## BaRu3O6 [Cmcm]
DFT-r2SCAN results
bulk modulus: 100 GPa

## cubic calcium zinc antimonide Ca3Zn3Sb4 [I-43d], temperature: 300
DFT-r2SCAN results
lattice thermal conductivity in its best direction at 300 K by the Boltzmann equation in r2SCAN: 0.79 W/(m K)
share of the heat-carrying phonons' scattering that is by four-phonon collisions at 300 K by the Boltzmann equation in r2SCAN: 14.0 %
free path beyond which half of the heat is carried at 300 K by the Boltzmann equation in r2SCAN: 7.4 nm
lattice thermal conductivity along a at 300 K by the Boltzmann equation in r2SCAN: 0.79 W/(m K)
lattice thermal conductivity along b at 300 K by the Boltzmann equation in r2SCAN: 0.79 W/(m K)
lattice thermal conductivity along c at 300 K by the Boltzmann equation in r2SCAN: 0.79 W/(m K)

## Re3CoOs [Pmma]
DFT-r2SCAN results
bulk modulus: 347 GPa

## trigonal Sb6Te2Se [P-3m1]
r2SCAN+rVV10 results
volume: 33 Å³ per atom